## vanadium on Mo's site beside an adatom of H in free-standing monolayer 2H-MoS2
HSE06 results
remark: such sites, shapes and spins missed their lab check
N_↑ − N_↓ (q = +1): 1 μB
nearest-neighbour V–S distance in charge state +1: 2.30 angstrom
Bader charge on V (q = +1): 1.45 e
nearest-neighbour H–S distance in charge state +1: 1.35 angstrom
Δz of H above the outermost atomic plane (q = +1): 1.21 angstrom
Bader charge on H (q = +1): 0.09 e

## beta-Si$_3$N$_4$, antimony at the silicon position (SbSi), N↑ − N↓ equivalent to 0 μB at q = -1 and 1 μB at q = -2
HSE06 results
remark: it has rearranged away from the named sites; such values missed their lab check
reorganisation energy λ for q = -1, starting at the q = -2 equilibrium geometry: 1.06 eV
Huang-Rhys parameter for charge state -1, from the relaxed geometry of charge state -2: 24
effective phonon frequency ħΩ for charge state -1 in the -1/-2 configuration coordinate diagram: 39 meV
reorganisation energy λ for q = -2, starting at the q = -1 equilibrium geometry: 0.98 eV
Huang-Rhys parameter for charge state -2, from the relaxed geometry of charge state -1: 25
effective phonon frequency ħΩ for charge state -2 in the -1/-2 configuration coordinate diagram: 33 meV

## CH$_3$CNHCH$_3$/Rh(111) adsorption system
rev-vdW-DF2 results
remark: this method missed its lab check
formation energy (gas-phase references: CH$_4$, NH$_3$, H$_2$): 1.63 eV

## gas-phase dissociative electron attachment e⁻ + SiMe2(OSiMe3)2 → (CH3)2SiOSi(CH3)2OSi(CH3)3⁻ (rearranged) + CH3, parent molecule: octamethyltrisiloxane
r2SCAN-D4//ωB97X-D3(BJ) results
remark: not checked against measurements
thermodynamic threshold energy at 0 K: 2.72 eV

## Ne + V system (two neutral atoms in free space), lowest-lying state found, central collision (b = 0), energy in the centre-of-mass frame
scalar-relativistic CCSD(T) results
remark: not checked against measurements
distance of closest approach at 1 eV: 1.885 angstrom
distance of closest approach at 3 eV: 1.608 angstrom
distance of closest approach at 10 eV: 1.347 angstrom
distance of closest approach at 30 eV: 1.105 angstrom
distance of closest approach at 100 eV: 0.810 angstrom
distance of closest approach at 300 eV: 0.587 angstrom

## (100)-oriented Cu$_2$O carrying 5.6 OH/nm² in bridge sites (simulating copper's native oxide) relative to methyl-capped amorphous SiO$_2$ carrying 2.8 Si-CH$_3$ and 1.4 residual OH per nm² (simulating SiOCH), initial uptake of bis(ethylcyclopentadienyl)ruthenium after the inhibitor butylphosphonic acid (100 Pa; a layer with a one-molecule gap in each cell wherever it stays, which leaves SiOCH with none), precursor pressure of 10 Pa
transition-state theory on rev-vdW-DF2//r2SCAN+rVV10 (no better than guessing on published processes) results
remark: this method missed its lab check on sticking probabilities; first steps on ideal surfaces, not a film's selectivity; one patch of a glass that a learned potential made; the slab may have a lower form; this approach missed its lab check on selectivity; uptake on SiOCH may be too high; uptake on oxidised Cu is rough
log₁₀(r(oxidised Cu)/r(SiOCH)), T = 250 °C: -14.3
log₁₀(r(oxidised Cu)/r(SiOCH)), T = 350 °C: -12.5

## gaseous Ru(PF3)3, name: tris(trifluorophosphine)ruthenium
ωB97M-V//ωB97X-D3(BJ) results
remark: a ground state's spin is unsure
Ru 4d character of the vertically ionized orbital: 65 %
P 3p character of the vertically ionized orbital: 14 %
P 3s character of the vertically ionized orbital: 9 %
F 2p character of the vertically ionized orbital: 6 %
weight of the vertical-ionisation hole orbital outside the span of the occupied free-atom shells: 4 %
RMS radius of the vertically ionized orbital: 1.6 angstrom

## (0001)-oriented α-Al$_2$O$_3$ with its surface hydroxylated to 15.3 bridging OH per nm², O atom (in a molecule with no bond to the surface; bonded to H and C; accepting 2 H bonds from O, donating an H bond to O) of intact adsorbed EtOH, surface coverage 0.73 nm⁻²
r2SCAN+rVV10 results
O-H bond distance: 1.00 angstrom
O-C bond distance: 1.42 angstrom
minimum H···A hydrogen-bond distance with this atom as acceptor A and O as donor: 1.96 angstrom
H···O distance of the donated hydrogen bond: 1.65 angstrom
z − z(top heavy atom of the adsorbate-free surface): 2.3 angstrom

## Si-N bond-breaking reaction in wet etching of silicon nitride (modeled as a Si(OH)$_3$-NH$_2$ cluster) by aqueous HF$_2$⁻ with NH$_4$⁺, extra explicit H2O: 3, etchant: 1 mol/L, preassociated, mechanism: associative
ωB97M-V/SMD//B3LYP-D4 results
remark: this method missed its lab check; ωB97M-V's Si-N barriers are far below those from measured etch rates
ΔE‡_elec(gas) contribution to ΔG‡ (25 °C): -60.0 kJ mol⁻¹
implicit solvation contribution to the free energy barrier at 25 °C: 6.5 kJ mol⁻¹
zero-point correction to the Gibbs free energy barrier at 25 °C: 20.8 kJ mol⁻¹
thermal enthalpy term in the activation free energy at 25 °C: -3.6 kJ mol⁻¹
−TΔS‡ at 25 °C: 56.7 kJ mol⁻¹

## amorphous In-Ga-Zn oxide (In:Ga:Zn = 1:3:6), O atom (bonded to 1 Ga and 3 Zn; 2.76 Å from the defect) at an O vacancy (charge +2; the missing O was bonded to 2 Ga and 2 Zn; nearest metals Zn at 2.4 Å, Ga at 2.4 Å, Zn at 2.5 Å, Ga at 3.0 Å and Zn at 3.1 Å)
LAK on r2SCAN geometries results
remark: such values missed their lab check; a learned potential made the glass; the sign means little, as η is near 1
C_Q (e²qQ/h) of ¹⁷O: -2.79 MHz

## dissociative electron capture by gaseous HCOOH to give HOCH + O⁻, parent molecule: formic acid
ωB97M-V//ωB97X-D3(BJ) results
remark: not checked against measurements
thermodynamic threshold energy at 0 K: 6.04 eV

## surface-bound AlH(CH$_3$)$_2$F on aluminum-terminated Al$_3$Ta(110)
rev-vdW-DF2 results
smallest bond length between F of the adsorbate and Al of the surface: 1.86 angstrom
smallest bond length between H of the adsorbate and Al of the surface: 1.73 angstrom
intramolecular Al–C bond length of the adsorbed species: 1.96 angstrom
intramolecular Al–F bond length of the adsorbed species: 1.83 angstrom
intramolecular Al–H bond length of the adsorbed species: 1.73 angstrom

## perovskite phase of KTaO$_3$, (001) film at +1% biaxial strain, space group Amm2, pseudocubic axes a ≤ b, single domain at 0 K and fixed strain
r2SCAN+rVV10 with PBEsol's Born charges and ε∞ results
remark: this method missed its lab check; the cell is polar, so this may be a frozen ferroelectric's response; the soft mode is very sensitive to the pseudopotentials
large-signal out-of-plane permittivity over ±1 MV/cm: 80.4
P(1 MV/cm) − P(0) along the film normal: 7.03 μC/cm2
stored energy density at an out-of-plane field of 1 MV/cm: 3.33 J/cm³

## C (Fd-3m), interstitial Ni, neutral, 1e20 defects/cm³
PBEsol (partly with r2SCAN force constants) + T-matrix and Boltzmann transport results
remark: the same calculation in r2SCAN missed its lab check; from a small supercell, whose images affect the defect strongly
κ$_L$ (300 K, massless defect, IFC perturbation only): 445 W/mK

## surface reaction CH$_2$CN(a) → CH$_2$(a) + CN(a) over Ni-terminated Ni$_2$Si(100) (δ phase, axes b < a < c)
RPBE//rev-vdW-DF2 results
remark: not checked against measurements
reaction energy with each species adsorbed separately: 0.47 eV

## gaseous IrHF, name: fluorohydridoiridium
ωB97M-V//ωB97X-D3(BJ) results
remark: a ground state's spin is unsure; not a one-electron transition, so may not be a spectrum's first strong band
E(anion//anion) − E(anion//neutral): -0.82 eV

## oxidation of the Si-Si bond in the silicon cluster model Si(SiH$_3$)$_2$(OH)-SiH$_3$ by H$_2$SO$_5$ in aqueous solution, 3 further explicit waters, etchant at 1 mol/L, its parts already together, an alternative to the lowest path found, one-step oxidation
LC-ωPBE-D3(BJ)/SMD//B3LYP-D4 results
remark: this method missed its lab check
ΔG‡(25 °C, largest rise from reactants or any earlier minimum): 136.0 kJ mol⁻¹

## the first transition state in the aqueous oxidation of the Ge-Si bond of GeH(SiH3)(OH)-SiH3 (a cluster model of SiGe) by peracetic acid, 3 further explicit waters, etchant at 1 mol/L, multistep oxidation; at this point: Si-O forms
B3LYP-D4/C-PCM results
germanium–silicon separation along the bond to the leaving group: 2.400 angstrom
magnitude of the imaginary wavenumber: 40 cm-1

## L12 NbZn$_3$
TASK results
remark: not checked against measurements
ballistic conductance per unit area across the (001) plane: 0.492 ×10¹⁵ S/m²
ballistic conductance per unit area across the (110) plane: 0.505 ×10¹⁵ S/m²
ballistic conductance per unit area across the (111) plane: 0.479 ×10¹⁵ S/m²
⟨G/A⟩ in the ballistic limit, averaged over all plane normals: 0.500 ×10¹⁵ S/m²

## InGaZnO$_4$ (amorphous), In atom (bonded to 6 O; 2.92 Å from the defect) at interstitial H (charge -1; as a hydroxyl; nearest metals Zn at 2.5 Å, Zn at 2.6 Å, In at 2.6 Å, In at 2.8 Å and Ga at 2.9 Å)
HSE06 on r2SCAN geometries results
remark: such values missed their lab check, which had only other elements; a learned potential made the glass; metals trap two of the electrons, and in HSE06 such forms are almost never as stable as charge +1; includes a lasting rearrangement of the glass
C_Q (e²qQ/h) of ¹¹⁵In: 142 MHz

## 0.25 ML O(fcc)/Ir(111)-(2×2), surface Ir atom (bonded to O and 9 Ir, and to B of the adsorbate; 1.1 Å below the adsorbate-free surface's top heavy atom) beside intact adsorbed BH3, surface coverage 0.98 nm⁻²
RPBE ΔSCF on r2SCAN+rVV10 geometries results
remark: its lab check passed, but had no case like this; at best metastable, as a reacted form is lower
binding energy E$_b$ of the iridium 4f7/2 level with respect to the Fermi energy after calibration to one experimental line: 60.87 eV
Ir 4f7/2 chemical shift referenced to the substrate's own Ir 4f7/2 line: 0.06 eV

## gas-phase dissociative electron attachment e⁻ + ZrCl3(NHMe) → ZrCl3 + NHMe⁻
PBE0-D3(BJ)//ωB97X-D3(BJ) results
remark: not checked against measurements
thermodynamic threshold energy at 0 K: 3.67 eV

## electron attachment to an isolated Sn(OH)$_3$ molecule with dissociation into neutral Sn(OH)$_2$ and the OH⁻ anion
r2SCAN-D4//ωB97X-D3(BJ) results
remark: not checked against measurements
thermodynamic threshold energy at 0 K: 0.26 eV

## Si(100)-(2×1), with one H on each dimer atom, inhibitor layer of ethanol (bound by EtOH → C2H5O* + H*, opening a bond of the surface), 1.18 nm² cell, 0.8 molecules per nm²
r2SCAN+rVV10 results
remark: this layer may not form
slab highest occupied molecular orbital (HOMO) energy, E − E$_{vac}$: -4.96 eV
lowest unoccupied eigenvalue of the slab, aligned to the vacuum level: -3.24 eV